[PET-OMat-S (machine-learned potential)] YZn2AlGa [Pmm2]: energy relative to the Pma2 ordering = -0.727 meV/atom